Computed values

crystal; symmetry; theory; result
Mg5Te4S; I-4m2; r²SCAN and r²SCAN+rVV10; "ion-clamped dielectric constant 4.83; lattice contribution to the permittivity ε_latt 2.42; refractive index 2.20; birefringence magnitude 0.015; reflectivity below the band gap 0.140; electronic dipole polarizability 41.3 Å³ per formula unit"
ZnB2C8N8; P-3m1; HSE; "ion-clamped dielectric constant 2.41; refractive index 1.55; birefringence magnitude 0.011; reflectivity below the band gap 0.047; electronic dipole polarizability 21.7 Å³ per formula unit"
MnSb2Se4; C2/m; r²SCAN+rVV10 and PBEsol+U; "ion-clamped dielectric constant 14.3; refractive index 3.78; birefringence magnitude 0.661; reflectivity below the band gap 0.339; electronic dipole polarizability 35.6 Å³ per formula unit; max. polar LO freq. 228 cm⁻¹"
NiTe6O13; R-3; r²SCAN+U and HSE06; "ion-clamped dielectric constant 4.71; lattice contribution to the permittivity ε_latt 18.0; refractive index 2.17; birefringence magnitude 0.116; reflectivity below the band gap 0.136; electronic dipole polarizability 37.6 Å³ per formula unit"
Ca3TeSe2; P-3m1; r²SCAN and r²SCAN+rVV10; "ion-clamped dielectric constant 5.45; lattice contribution to the permittivity ε_latt 5.63; refractive index 2.33; birefringence magnitude 0.013; reflectivity below the band gap 0.160; electronic dipole polarizability 23.7 Å³ per formula unit"
Cu2Sr2TeSF2; P4mm; r²SCAN; "ion-clamped dielectric constant 5.49; lattice contribution to the permittivity ε_latt 7.14; refractive index 2.34; birefringence magnitude 0.402; reflectivity below the band gap 0.161; electronic dipole polarizability 21.5 Å³ per formula unit"
K3GdB6H24; P21/c; r²SCAN and HSE06; "ion-clamped dielectric constant 2.51; lattice contribution to the permittivity ε_latt 4.49; refractive index 1.59; birefringence magnitude 0.009; reflectivity below the band gap 0.051; electronic dipole polarizability 28.7 Å³ per formula unit"
lithium metaantimonate (LiSbO3); Pnna; HSE; "ion-clamped dielectric constant 3.44; refractive index 1.85; birefringence magnitude 0.128; reflectivity below the band gap 0.090; electronic dipole polarizability 5.80 Å³ per formula unit"